Calculated properties

Compound, Case, Theory, Remark, net W GPC at 100 °C [atoms/nm²]
"plasma-free ALD of W metal on W(110) by successive pulses of W(CO)6, O3 and H2", "doses: 10 Pa for 2 s then 100 Pa for 10 s then 100 Pa for 10 s, with 5 s purges", a mean-field microkinetic model on rev-vdW-DF2 (worse than guessing on published processes), "this model missed its lab check; the model has no sink for the precursor's carbon, so any that stays limits growth; saturation is unsure, as dense layers rebuild the surface; no growth of W, with solid W17O47 favoured; that may be false, as this functional puts deposition too far uphill", 0.12